Calculated properties

[r²SCAN+rVV10] Cs2TcBr6 (space group Fm-3m): volume = 33.3 Å³/atom
[DFT-r2SCAN] Pt-Ag compound PtAg2 (space group P-3m1): volume = 16.3 Å³/atom
[DFT-r2SCAN] CoTi3S6 (space group P6322): volume = 17.2 Å³/atom
[r²SCAN+U] Li2Mn3GeO8 (space group C2/m): volume = 10.1 Å³/atom
[DFT-r2SCAN] Pd-Cu-Ga compound PdCu4Ga (space group P-3m1): volume = 12.6 Å³/atom
[DFT-r2SCAN] Cs3AcF7 (cesium actinium fluoride) (space group Cm): volume = 26.0 Å³/atom
[r²SCAN+rVV10] NdAl3Br12 (space group P3121): volume = 34.9 Å³/atom
[r²SCAN+U] Na5Fe2(CO3)2(PO4)2 (space group Pm): volume = 12.0 Å³/atom